1. CoRh₂Sn (I4/mmm): r2SCAN volume 14.7 Å³ per atom
2. CuP₂Sm (I4/mmm), (112) surface: r2SCAN (remark: perhaps lowered by a distortion) surface energy 1.02 J/m²
3. beta-sodium aluminate: G0W0@r²SCAN, before the exciton calculated band gap by G0W0, before the exciton 7.38 eV
4. LaTlZn (P6₃/mmc): r2SCAN density 8.59 g/cm³, energy above competing phases 45 meV/atom, states at Fermi level 0.42 per eV per atom